Computed values

harmonic transition-state theory on RPBE//rev-vdW-DF2 gives the reaction Al(N(CH3)2)2(iPr-amd)* → Al(N(CH3)2)(iPr-amd)* + N(CH3)2* on Al/Co-terminated CoAl(110) (iPr-amd: N,N'-diisopropylacetamidinate) (remark: the reactant is unbound in this method, so this means little) a lg(k_fwd/s⁻¹) at 200 °C of 7.7, a lg(k_fwd/s⁻¹) at 300 °C of 8.7 and a lg(k_fwd/s⁻¹) at 400 °C of 9.4.